Relaxed structures from a DFT study of Cu on In's site at the P core of the perfect 60° dislocation in InP (F-43m)

They can include metastable forms and reference structures, such as a clean host or a free molecule. Learned potentials proposed many of the starting structures, and made any amorphous part.

The defect in the dipole's cell (CuIn287P288, charge +1, net moment 1 μB), relaxed in r2SCAN:
576
Lattice="19.6787 -20.5315 -0.9592 23.5939 20.5315 0.4259 0 0 16.707" pbc="T T T"
P 25.75 -0.469 -0.313
P 23.926 -3.845 -0.03
In 19.043 -2.968 -0.032
In 26.34 -2.987 -0.029
P 21.707 -7.252 0.142
In 24.115 -6.408 0.114
P 16.692 -3.871 0.067
P 31.577 -3.56 0.107
P 21.527 -17.529 0.196
In 23.979 -16.652 0.19
P 24.14 -14.086 0.227
In 26.587 -13.263 0.242
P 26.644 -10.673 0.211
In 21.777 -9.814 0.209
In 29.074 -9.793 0.242
P 29.089 -7.181 0.161
In 16.899 -6.418 0.214
In 31.517 -6.216 0.208
In 16.812 -16.682 0.254
P 16.952 -14.127 0.322
In 19.346 -13.238 0.255
P 19.377 -10.68 0.259
In 14.62 -9.859 0.379
P 14.544 -7.324 0.389
In 11.973 -3.056 0.392
In 34.212 -2.887 0.407
P 12.24 -10.716 0.514
In 9.78 -6.519 0.576
P 42.197 -0.462 0.561
In 37.491 0.436 0.602
P 7.392 -7.299 0.719
P 9.68 -3.99 0.654
P 35.016 -0.412 0.682
In 5.492 -2.896 0.829
P 38.006 2.959 0.754
In 33.445 4.063 0.928
In 35.854 7.297 0.872
P 6.393 -0.44 0.998
P 33.437 6.569 0.985
In 1.393 0.46 1.069
P 31.088 3.177 1.062
In 31.011 10.707 1.075
In 9.054 0.404 1.163
P 9.286 2.957 1.187
In 28.658 7.359 1.161
P 28.618 9.887 1.186
P 11.785 6.324 1.304
P 26.309 6.429 1.301
P 21.493 9.826 1.341
P 14.215 9.857 1.28
In 16.654 10.694 1.337
In 23.892 10.707 1.295
P 16.736 13.274 1.331
P 23.975 13.265 1.323
In 26.372 14.176 1.26
P 26.649 16.724 1.331
In 11.826 3.714 1.364
In 26.443 3.883 1.362
P 19.117 6.406 1.402
In 14.204 7.251 1.358
In 21.523 7.265 1.378
In 19.186 14.105 1.36
P 19.427 16.666 1.422
In 21.892 17.554 1.414
P 16.857 2.983 1.494
P 24.101 2.964 1.485
In 19.27 3.844 1.505
P 14.903 -0.508 1.638
P 29.314 -0.415 1.738
In 17.271 0.442 1.704
In 24.518 0.432 1.741
P 22.15 -0.457 1.768
In 22.657 -2.985 2.033
In 31.424 0.857 2.031
P 20.269 -3.842 2.073
P 27.675 -3.798 2.095
In 15.477 -3.005 2.13
In 30.119 -2.889 2.136
P 25.372 -7.243 2.215
In 20.484 -6.396 2.223
In 27.794 -6.376 2.233
P 17.946 -17.569 2.33
In 20.362 -16.657 2.286
P 20.526 -14.097 2.337
In 22.943 -13.229 2.315
P 22.991 -10.662 2.3
P 30.277 -10.701 2.349
In 25.414 -9.82 2.292
P 18.102 -7.268 2.301
P 32.733 -7.147 2.321
In 15.807 -13.24 2.419
In 18.188 -9.82 2.35
P 13.174 -3.933 2.442
P 15.808 -10.699 2.453
In 13.336 -6.47 2.466
In 35.208 -6.378 2.457
P 35.404 -3.801 2.502
In 11.029 -9.875 2.593
P 10.976 -7.353 2.636
In 37.928 -2.988 2.553
In 41.056 0.429 2.65
P 38.597 -0.484 2.678
In 6.277 -6.423 2.839
In 34.059 0.681 2.81
In 8.763 -3.13 2.884
In 36.951 3.918 2.854
P 37.013 6.446 2.942
P 6.374 -3.883 2.959
P 34.557 3.164 2.993
P 2.603 -0.429 3.118
In 5.129 0.439 3.089
In 32.253 7.383 3.085
P 32.208 9.899 3.147
P 5.518 2.993 3.22
In 29.912 4.049 3.162
P 29.865 6.559 3.236
In 8.011 3.795 3.282
P 8.116 6.382 3.298
In 27.443 10.733 3.289
P 27.48 13.272 3.346
P 9.599 -0.724 3.375
In 10.566 7.218 3.381
In 25.111 7.287 3.393
P 17.868 9.828 3.43
P 25.067 9.837 3.378
In 20.29 10.681 3.431
In 13.005 10.764 3.355
P 20.38 13.245 3.443
In 22.8 14.126 3.418
In 25.504 17.599 3.424
P 13.148 2.877 3.472
P 27.64 3.014 3.457
P 15.457 6.396 3.461
P 22.732 6.402 3.469
In 17.882 7.255 3.483
P 23.066 16.681 3.481
P 20.51 2.975 3.612
In 15.566 3.815 3.558
In 22.892 3.848 3.562
In 13.614 0.318 3.655
P 18.525 -0.441 3.833
In 20.908 0.434 3.824
In 28.069 0.504 3.788
P 25.748 -0.466 3.866
P 23.925 -3.843 4.147
In 19.038 -2.965 4.138
In 26.339 -2.984 4.148
P 16.689 -3.868 4.232
P 21.706 -7.249 4.318
P 29.088 -7.182 4.34
In 24.115 -6.407 4.292
P 31.576 -3.56 4.285
P 21.537 -17.534 4.36
In 16.814 -16.685 4.425
In 23.993 -16.671 4.354
P 24.144 -14.099 4.397
In 26.587 -13.265 4.425
In 19.347 -13.238 4.43
P 19.378 -10.679 4.434
P 26.644 -10.675 4.39
In 21.778 -9.812 4.385
In 29.074 -9.795 4.426
In 16.894 -6.414 4.384
In 31.517 -6.216 4.388
P 16.955 -14.131 4.492
In 14.614 -9.849 4.542
P 14.534 -7.313 4.538
P 11.474 -0.681 4.517
In 12.082 -3.134 4.609
In 34.213 -2.888 4.583
P 12.229 -10.698 4.66
P 42.209 -0.465 4.717
In 9.81 -6.624 4.777
In 37.494 0.432 4.772
P 7.398 -7.33 4.906
P 9.804 -4.133 4.914
P 35.018 -0.413 4.855
P 38.009 2.954 4.925
In 35.85 7.312 5.034
In 5.356 -2.924 5.076
In 33.446 4.066 5.101
In 1.41 0.456 5.204
P 31.09 3.176 5.235
P 33.436 6.574 5.155
P 6.082 -0.443 5.285
In 28.654 7.35 5.34
In 31.006 10.684 5.256
In 8.583 0.427 5.397
P 9.224 2.926 5.403
P 28.611 9.875 5.365
In 26.343 14.157 5.449
In 11.796 3.64 5.529
In 26.438 3.879 5.54
P 11.774 6.276 5.479
P 26.304 6.423 5.478
In 14.189 7.23 5.532
P 14.209 9.842 5.457
P 21.485 9.819 5.519
In 16.647 10.685 5.513
In 23.882 10.698 5.474
P 16.733 13.267 5.506
P 23.951 13.254 5.505
In 19.183 14.102 5.533
P 26.549 16.707 5.536
P 19.113 6.401 5.581
In 21.518 7.259 5.555
P 19.43 16.663 5.591
In 21.897 17.552 5.573
P 16.855 2.973 5.676
P 24.096 2.961 5.664
In 19.263 3.84 5.683
P 14.93 -0.524 5.822
P 29.315 -0.416 5.914
In 17.277 0.431 5.896
In 24.509 0.43 5.921
P 22.138 -0.457 5.952
P 20.266 -3.84 6.246
In 22.653 -2.984 6.209
In 31.427 0.855 6.205
P 27.673 -3.799 6.272
In 15.508 -3.002 6.32
In 30.118 -2.891 6.313
P 25.37 -7.248 6.393
In 20.479 -6.395 6.398
In 27.792 -6.378 6.411
P 17.947 -17.571 6.502
In 20.366 -16.664 6.455
P 20.526 -14.102 6.511
In 22.944 -13.235 6.486
P 22.988 -10.667 6.474
P 30.275 -10.722 6.527
In 18.185 -9.819 6.524
In 25.413 -9.827 6.474
P 18.097 -7.267 6.473
P 32.731 -7.156 6.498
In 15.807 -13.246 6.587
P 15.807 -10.706 6.612
In 35.206 -6.384 6.633
In 13.359 -6.522 6.659
P 13.242 -4.003 6.662
P 35.405 -3.806 6.676
In 37.93 -2.99 6.724
In 11.041 -9.93 6.778
P 11.007 -7.421 6.838
P 38.6 -0.486 6.849
In 41.062 0.426 6.812
In 6.274 -6.444 7.016
In 8.77 -3.177 7.032
In 34.063 0.679 6.983
In 36.952 3.916 7.022
P 6.373 -3.908 7.138
P 37.012 6.443 7.102
P 34.558 3.163 7.165
P 2.462 -0.428 7.333
In 29.911 4.038 7.337
In 32.251 7.365 7.262
P 32.21 9.878 7.325
In 4.92 0.472 7.357
P 5.479 2.998 7.418
P 29.861 6.547 7.413
P 9.518 -0.744 7.505
In 7.982 3.798 7.494
P 8.103 6.38 7.489
In 27.437 10.723 7.467
In 13.001 10.752 7.532
P 27.473 13.261 7.524
P 13.124 2.848 7.646
P 27.637 3.007 7.632
P 15.442 6.377 7.637
P 22.725 6.395 7.647
In 10.564 7.189 7.558
In 25.105 7.279 7.571
P 17.855 9.814 7.607
P 25.059 9.829 7.556
In 20.277 10.669 7.608
P 20.36 13.234 7.622
In 22.776 14.115 7.6
In 25.427 17.592 7.635
In 15.541 3.794 7.73
In 22.883 3.842 7.741
In 17.867 7.24 7.66
P 23.009 16.671 7.67
In 13.541 0.28 7.786
P 20.5 2.97 7.792
P 25.746 -0.47 8.042
P 18.508 -0.447 8.036
In 20.893 0.43 8.014
In 28.068 0.497 7.963
P 23.92 -3.846 8.323
In 19.052 -2.967 8.323
In 26.335 -2.988 8.324
P 16.709 -3.87 8.426
P 21.516 -17.53 8.545
In 23.969 -16.652 8.549
P 21.699 -7.252 8.494
P 29.088 -7.19 8.515
In 24.109 -6.409 8.467
P 31.578 -3.564 8.46
In 16.815 -16.686 8.602
P 24.134 -14.087 8.579
In 26.585 -13.278 8.623
In 19.345 -13.243 8.606
P 19.37 -10.681 8.611
P 26.642 -10.685 8.572
In 21.772 -9.816 8.56
In 29.073 -9.805 8.601
In 16.903 -6.417 8.568
In 31.516 -6.222 8.563
P 16.949 -14.129 8.671
In 14.63 -9.893 8.72
P 14.565 -7.366 8.717
In 12.057 -3.135 8.743
P 11.393 -0.684 8.682
P 12.249 -10.747 8.837
In 34.216 -2.888 8.759
In 9.81 -6.658 8.944
P 42.154 -0.467 8.911
In 37.503 0.434 8.947
P 35.025 -0.413 9.03
P 7.396 -7.352 9.08
P 9.802 -4.17 9.066
P 38.007 2.96 9.101
In 5.336 -2.939 9.242
In 35.858 7.271 9.211
In 33.444 4.052 9.277
P 33.436 6.558 9.332
In 1.328 0.47 9.427
P 31.088 3.165 9.41
In 31.004 10.663 9.432
P 5.995 -0.448 9.47
In 8.503 0.365 9.545
In 28.65 7.339 9.515
P 28.607 9.863 9.54
P 9.185 2.867 9.595
P 14.199 9.823 9.635
In 23.871 10.689 9.65
In 26.331 14.148 9.622
In 11.75 3.585 9.698
In 26.437 3.872 9.715
P 11.76 6.237 9.662
P 26.3 6.416 9.654
In 14.17 7.207 9.707
In 21.505 7.247 9.732
P 21.473 9.808 9.696
In 16.637 10.672 9.691
P 23.939 13.245 9.681
P 16.722 13.256 9.685
In 19.17 14.093 9.715
P 26.529 16.696 9.712
P 24.095 2.956 9.839
P 19.098 6.384 9.758
P 19.405 16.656 9.775
In 21.864 17.547 9.769
P 16.823 2.954 9.856
In 19.24 3.821 9.861
P 14.821 -0.539 10.048
P 22.142 -0.463 10.129
P 29.314 -0.421 10.089
In 17.203 0.406 10.082
In 24.511 0.425 10.098
P 20.266 -3.844 10.436
P 27.673 -3.802 10.446
In 22.654 -2.99 10.391
In 31.429 0.844 10.375
In 15.515 -2.998 10.501
In 30.118 -2.895 10.487
In 20.358 -16.662 10.645
In 25.409 -9.822 10.647
P 25.368 -7.245 10.566
In 20.479 -6.399 10.58
In 27.791 -6.38 10.584
P 17.94 -17.57 10.685
P 20.521 -14.101 10.691
In 22.938 -13.232 10.671
P 22.985 -10.664 10.651
P 30.271 -10.733 10.701
In 18.182 -9.821 10.706
P 18.096 -7.268 10.662
P 32.727 -7.162 10.675
In 15.806 -13.246 10.775
P 15.803 -10.705 10.815
In 13.37 -6.579 10.815
In 35.201 -6.387 10.812
P 13.267 -4.059 10.757
In 11.048 -9.984 10.943
P 35.398 -3.808 10.857
In 37.921 -2.99 10.912
P 11.021 -7.482 10.986
P 38.588 -0.485 11.037
In 41.046 0.429 11.017
In 8.729 -3.213 11.144
In 6.262 -6.464 11.181
In 34.066 0.676 11.159
In 36.952 3.914 11.207
P 6.339 -3.935 11.303
P 34.557 3.161 11.345
P 37.01 6.442 11.297
In 32.248 7.347 11.437
P 2.44 -0.428 11.514
In 29.91 4.028 11.512
P 32.207 9.858 11.501
In 4.9 0.471 11.577
P 5.459 2.998 11.594
P 29.858 6.536 11.589
In 27.429 10.712 11.639
In 7.982 3.719 11.725
P 8.101 6.33 11.674
In 10.548 7.174 11.732
In 25.101 7.273 11.746
P 25.052 9.822 11.73
In 12.995 10.744 11.708
P 27.462 13.248 11.694
P 9.266 -0.769 11.764
P 27.636 3.003 11.809
P 15.427 6.359 11.815
P 22.722 6.39 11.821
In 17.856 7.228 11.837
P 17.85 9.804 11.785
In 20.272 10.663 11.786
P 20.358 13.229 11.8
In 22.774 14.112 11.779
In 25.424 17.593 11.817
P 13.065 2.838 11.865
In 15.515 3.777 11.915
In 22.883 3.837 11.914
P 23.007 16.668 11.85
P 20.5 2.964 11.963
In 13.576 0.326 12.113
In 28.07 0.494 12.139
P 18.503 -0.453 12.197
P 25.749 -0.473 12.217
In 20.89 0.425 12.182
P 23.925 -3.848 12.501
In 19.04 -2.97 12.509
In 26.339 -2.99 12.501
In 24.113 -6.41 12.644
P 16.688 -3.867 12.617
P 31.575 -3.564 12.637
P 21.517 -17.531 12.73
In 23.972 -16.657 12.731
P 26.641 -10.676 12.741
In 21.774 -9.816 12.739
P 21.704 -7.253 12.672
P 29.087 -7.186 12.689
In 31.515 -6.22 12.738
P 11.254 -0.932 12.718
In 16.812 -16.686 12.785
P 24.136 -14.088 12.759
In 26.586 -13.267 12.781
In 19.344 -13.241 12.785
P 19.374 -10.682 12.789
In 29.072 -9.8 12.77
In 16.892 -6.416 12.751
In 12.073 -3.38 12.85
P 16.951 -14.13 12.853
In 14.615 -9.863 12.916
P 14.538 -7.327 12.931
In 34.211 -2.888 12.938
P 12.234 -10.72 13.046
In 9.802 -6.802 13.093
P 9.793 -4.325 13.109
P 42.173 -0.465 13.102
In 37.491 0.434 13.133
P 7.371 -7.389 13.246
P 35.015 -0.413 13.212
P 38.005 2.957 13.284
In 5.358 -2.836 13.377
In 35.854 7.293 13.404
In 33.446 4.058 13.458
P 33.436 6.565 13.515
P 6.175 -0.398 13.577
Cu 8.405 0.374 13.584
In 1.363 0.46 13.634
P 31.089 3.173 13.591
In 30.988 10.63 13.605
In 28.645 7.326 13.691
P 28.592 9.848 13.715
P 9.127 2.636 13.778
P 11.746 6.229 13.836
P 26.295 6.411 13.831
P 14.198 9.819 13.81
In 23.881 10.698 13.826
In 26.347 14.168 13.792
In 11.625 3.572 13.896
In 26.436 3.868 13.892
P 19.107 6.392 13.932
In 14.161 7.2 13.885
In 21.514 7.254 13.907
P 21.483 9.815 13.872
In 16.636 10.673 13.867
P 16.725 13.257 13.862
P 23.955 13.255 13.856
In 19.174 14.096 13.892
P 26.568 16.717 13.88
P 16.843 2.963 14.024
P 24.093 2.954 14.015
In 19.258 3.83 14.032
P 19.415 16.658 13.956
In 21.878 17.55 13.955
In 17.241 0.421 14.25
P 14.85 -0.515 14.252
P 22.145 -0.464 14.297
P 29.315 -0.418 14.267
In 24.514 0.424 14.27
P 20.27 -3.847 14.609
P 27.675 -3.8 14.624
In 22.657 -2.99 14.566
P 10.084 -0.82 14.613
In 31.425 0.853 14.561
P 25.371 -7.244 14.744
In 15.473 -3.006 14.684
In 30.119 -2.892 14.665
In 20.359 -16.658 14.823
In 22.941 -13.23 14.845
P 22.989 -10.663 14.829
In 25.413 -9.821 14.822
P 18.1 -7.27 14.834
In 20.483 -6.401 14.755
In 27.794 -6.378 14.761
P 17.942 -17.568 14.865
P 20.524 -14.098 14.869
P 30.274 -10.711 14.875
In 18.186 -9.822 14.882
P 32.731 -7.153 14.85
In 15.806 -13.243 14.951
P 15.806 -10.702 14.989
In 13.338 -6.502 15.033
In 35.206 -6.381 14.987
P 13.181 -3.962 15.03
P 35.401 -3.804 15.033
In 8.855 -3.171 15.12
In 37.925 -2.988 15.089
In 11.038 -9.922 15.156
P 10.989 -7.406 15.219
P 38.589 -0.483 15.215
In 41.047 0.43 15.195
In 6.29 -6.413 15.337
In 34.06 0.68 15.341
P 6.444 -3.867 15.395
In 36.951 3.917 15.386
P 34.557 3.163 15.525
P 37.012 6.444 15.477
In 32.253 7.366 15.62
P 2.552 -0.428 15.697
In 5.068 0.46 15.674
In 29.912 4.04 15.693
P 32.208 9.88 15.685
P 5.486 3.006 15.778
In 7.995 3.768 15.765
P 8.108 6.364 15.833
P 29.862 6.549 15.768
In 27.445 10.735 15.815
In 10.554 7.204 15.893
In 25.11 7.286 15.923
P 25.068 9.837 15.907
In 13.002 10.756 15.88
P 27.492 13.277 15.862
P 13.131 2.932 16.001
P 27.639 3.009 15.987
P 15.454 6.401 15.989
P 22.731 6.4 15.998
In 17.881 7.255 16.011
P 17.865 9.826 15.96
In 20.287 10.679 15.961
P 20.374 13.242 15.975
In 22.793 14.124 15.954
P 23.045 16.678 16.028
In 25.473 17.604 15.99
P 20.508 2.973 16.14
In 15.569 3.829 16.081
In 22.891 3.846 16.091
In 13.589 0.423 16.268
In 28.07 0.5 16.317
P 18.525 -0.447 16.363
In 20.908 0.433 16.352
P 11.189 -0.594 16.489
